| Crystal | Case | Functional | La–ligand Wiberg bond order (carboxyl O donor) | Minimum La–water Wiberg bond order | Largest La–water Wiberg bond order |
|---|---|---|---|---|---|
| aqueous [La(C3H3O4)(H2O)8]²⁺ | tricapped trigonal prismatic, singlet, ligand bound by 1 carboxyl O, protonated at carboxyl O; ligand, in any protonation state: malonate | ωB97M-V/SMD//B3LYP-D4 with no outer waters | 0.30 | 0.23 | 0.26 |